Q: What does DD-PBE0 on HSE06 geometries give for Mo on Ti's site in rutile TiO2 in P42/mnm (charge 0, spin 1, about C2h symmetry, nucleus: Mo with 6 O at 1.97 to 2.05 Å, part of the defect and with the most spin) (remark: transition-metal guests' couplings missed their lab check; the orbital term is left out, and may be large)?
A: The isotropic ⁹⁵Mo hyperfine coupling a is 68.8 MHz and the anisotropic ⁹⁵Mo hyperfine constant b (A∥ = a + 2b) is -14.9 MHz.

Q: What does r²SCAN on HSE06 geometries give for Mo on Si's site in 3C-SiC in F-43m (3C polytype, charge +1, spin 1/2, about D2d symmetry, nucleus: Mo with 4 C at 1.98 Å, part of the defect and with the most spin) (remark: transition-metal guests' couplings missed their lab check; the orbital term is left out, and may be large)?
A: The isotropic ⁹⁵Mo hyperfine coupling a is 56.1 MHz and the anisotropic ⁹⁵Mo hyperfine constant b (A∥ = a + 2b) is 23.6 MHz.